amorphous Si3N4 with 4.3 NH2 and 4.3 NH per nm², reaction C4H7O2* + H* → C3H8 + CO2* at a full inhibitor layer of butanoic acid (bound by nPrCOOH + NH2* → C4H7O2* + NH3; 4.3 per nm²), 1.16 nm² cell / transition-state theory on HSE06-D3(BJ)//r2SCAN+rVV10 (remark: r2SCAN+rVV10 missed its lab check on layers' densities and losses; its edge-sharing tetrahedra may be unusually reactive; one patch of a glass that a learned potential made; the loss may only thin the layer; the slab has a lower form) / log10 of the site-normalised net rate (s⁻¹) at 150 °C, parallel reactions not considered: -30.1 / log10 of the site-normalised net rate (s⁻¹) at 250 °C, parallel reactions not considered: -21.8 / log10 of the site-normalised net rate (s⁻¹) at 350 °C, parallel reactions not considered: -16.2 / log10 of the site-normalised net rate (s⁻¹) at 450 °C, parallel reactions not considered: -12.1
Cu2O(100) with 5.6 bridging OH/nm² (model of native copper oxide), reaction Ru(EtCp)2 → C14H17Ru* + H* (by C-H scission, and then H2O leaves to the gas; Ru(EtCp)2 = bis(ethylcyclopentadienyl)ruthenium) at a full inhibitor layer of bis(dimethylamino)dimethylsilane (bound by SiMe2(NMe2)2 + H* → SiC4H12N* + C2H7N; 1.4 per nm²), A = 1.43 nm², P = 10 Pa / transition-state theory on r2SCAN+rVV10 (remark: not checked against measurements; with estimated vibrations) / log10 of the site-normalised net rate (s⁻¹) at 150 °C, parallel reactions not considered: -10.3 / log10 of the site-normalised net rate (s⁻¹) at 250 °C, parallel reactions not considered: -8.1 / log10 of the site-normalised net rate (s⁻¹) at 350 °C, parallel reactions not considered: -6.9